DFT results

plutonium monoantimonide (Fm3̄m, no. 225) was studied in OFR2, where its density of states N(E) averaged over approximately EF ± 0.2 eV equals 2.454 states/eV per atom, its average vF equals 0.902 10⁵ m/s, its spin polarization near the Fermi level equals 98.41 % and its maximum spin magnetic moment on a single atom equals 4.994 μ_B. In the lab, it shows an ordered moment of 0.75 μB (NaCl type, for Pu, ferromagnetic phase).
the (110) rutile-type ruthenium(IV) oxide surface (film thickness 6.3 Å) was studied in r2SCAN, where its density of states N(E) averaged over approximately EF ± 0.2 eV equals 0.768 states/eV per atom.
Within r2SCAN, the (111) L12 TaRh₃ surface (film thickness 17.8 Å) is found to have a density of states N(E) averaged over approximately EF ± 0.2 eV of 0.700 states/eV per atom.
Within OFR2, Mg₅AgSn₄ (P4/mmm, no. 123) is found to have a density of states N(E) averaged over approximately EF ± 0.2 eV of 0.396 states/eV per atom.
the (112̄0) Au₂Sn₃ surface (R3̄c, no. 167) (film thickness 10.9 Å) was studied in r2SCAN, where its density of states N(E) averaged over approximately EF ± 0.2 eV equals 0.479 states/eV per atom.
Within r2SCAN, the (110) Sc₃RhGa₂ surface (P4/mmm, no. 123) (film thickness 9.3 Å) is found to have a density of states N(E) averaged over approximately EF ± 0.2 eV of 0.673 states/eV per atom.
the (010) Ba₂AuCu surface (Amm2, no. 38) (film thickness 9.1 Å) was studied in HSE06 (remark: doubtful), where its density of states N(E) averaged over approximately EF ± 0.2 eV equals 0.681 states/eV per atom.
the (112̄0) Ti₂Cr₂CN₃ surface (R3̄m, no. 166) (film thickness 7.4 Å) was studied in PBEsol (remark: doubtful), where its density of states N(E) averaged over approximately EF ± 0.2 eV equals 0.557 states/eV per atom, its spin polarization near the Fermi level equals 9.16 % and its maximum spin magnetic moment on a single atom equals 1.293 μ_B.